Calculated properties

r2SCAN on HSE06 geometries run on diamond cubic elemental silicon (Fd-3m, cubic), (In_Si–B_Si) defect complex, charge -1, spin 1/2, about C3v symmetry, nucleus: Si with 4 Si at 2.36 Å, 5.69 Å from the atom with the most spin, mean of 3 alike finished: N↑ − N↓ in the atom's Voronoi cell = 0.013 electrons
PBEsol on HSE06 geometries run on orthorhombic HfO2 (hafnium(IV) oxide) (Pca21, orthorhombic), Va_O center, charge +1, spin 1/2, on the O site with 3 Hf at a mean 2.10 Å, about C1 symmetry, nucleus: Hf with 6 O at 2.10 to 2.20 Å, with the most spin (remark: the electron may be partly the host's own) finished: N↑ − N↓ in the atom's Voronoi cell = 0.238 electrons
DD-PBE0 on HSE06 geometries run on 4H-carborundum, (O_i–O_C) defect complex, 4H polytype, charge +1, spin 1/2, on the hexagonal site of C, about Cs symmetry, nucleus: Si with 3 C at 1.87 to 1.89 Å, with the most spin (remark: this charge is never the stable one) finished: N↑ − N↓ in the atom's Voronoi cell = 0.452 electrons
r2SCAN on HSE06 geometries run on beta-trisilicon tetranitride (P63/m, hexagonal), Au_i center, charge 0, spin 1/2, about C3h symmetry, nucleus: Au with 9 N at 2.54 to 2.88 Å and 3 Si at 2.70 Å, part of the defect and with the most spin finished: N↑ − N↓ in the atom's Voronoi cell = 0.429 electrons
PBEsol on HSE06 geometries run on zinc-blende SiGe (F-43m), vacancy of Ge next to a vacancy of Si, an ordered alloy, charge +1, spin 1/2, about Cs symmetry, nucleus: Si with 4 Ge at 2.39 to 2.43 Å, 3.92 Å from the atom with the most spin, mean of 2 alike finished: N↑ − N↓ in the atom's Voronoi cell = 0.015 electrons
r2SCAN on HSE06 geometries run on rutile titanium(IV) oxide (P42/mnm, tetragonal), F_O center, charge 0, spin 1/2, about Cs symmetry, nucleus: Ti with 6 O at 1.88 to 2.01 Å, 2.84 Å from the atom with the most spin finished: N↑ − N↓ in the atom's Voronoi cell = 0.156 electrons
r2SCAN on HSE06 geometries run on alpha-quartz silicon(IV) oxide (P3221, trigonal), (Mg_Si–As_Si) defect complex, charge 0, spin 1/2, about C1 symmetry, nucleus: Si with 4 O at 1.61 Å, 1.61 Å from the atom with the most spin (remark: HSE06, which gave the structure, may spread the hole too far) finished: N↑ − N↓ in the atom's Voronoi cell = -0.002 electrons
r2SCAN on HSE06 geometries run on rutile SnO2 (P42/mnm), interstitial O, charge +1, spin 1/2, about C1 symmetry, nucleus: O with 1 O at 1.31 Å and 2 Sn at 2.09 to 2.34 Å, part of the defect and with the most spin, mean of 2 alike finished: N↑ − N↓ in the atom's Voronoi cell = 0.438 electrons
r2SCAN on HSE06 geometries run on alpha-aluminum(III) oxide, Va_Al center, charge -2, spin 1/2, about C1 symmetry, nucleus: O with 4 Al at 1.86 to 2.04 Å, 2.5 Å from the atom with the most spin finished: N↑ − N↓ in the atom's Voronoi cell = 0.123 electrons
PBEsol on HSE06 geometries run on monoclinic InGaZnO4 (indium gallium zinc oxide) (P2/m, monoclinic), Re_Ga center, Ga and Zn ordered in rows, charge +3, spin 1/2, about Cs symmetry, nucleus: Re with 5 O at 1.79 to 2.08 Å, part of the defect and with the most spin finished: N↑ − N↓ in the atom's Voronoi cell = 0.606 electrons
r2SCAN on HSE06 geometries run on cubic diamond (carbon), As_C center, charge 0, spin 1/2, about C3v symmetry, nucleus: C with 4 C at 1.54 Å, 4.64 Å from the atom with the most spin, mean of 3 alike (remark: the cell is far too small for this state) finished: N↑ − N↓ in the atom's Voronoi cell = 0.006 electrons
PBEsol on HSE06 geometries run on m-zirconium(IV) oxide, Ti_Zr center, charge +2, spin 1, about C1 symmetry, nucleus: Zr with 7 O at 2.02 to 2.33 Å, 2.33 Å from the atom with the most spin (remark: a lower, rearranged state exists) finished: N↑ − N↓ in the atom's Voronoi cell = -0.017 electrons
PBEsol on HSE06 geometries run on monoclinic HfZrO4 (hafnium zirconate) (Pc, monoclinic), Cu_Hf center, polar orthorhombic phase, Hf and Zr in alternate (001) planes, charge +1, spin 2, about C1 symmetry, nucleus: Zr with 7 O at 2.04 to 2.30 Å, 3.62 Å from the atom with the most spin (remark: this charge is never the stable one; a lower, rearranged state exists; not a gapped ground state in this method) finished: N↑ − N↓ in the atom's Voronoi cell = 0.005 electrons
r2SCAN on HSE06 geometries run on wurtzite AlN (P63mc), As on N's site, charge +1, spin 1/2, about C3v symmetry, nucleus: Al with 4 N at 1.86 to 1.93 Å, 4.77 Å from the atom with the most spin, mean of 3 alike finished: N↑ − N↓ in the atom's Voronoi cell = 0.006 electrons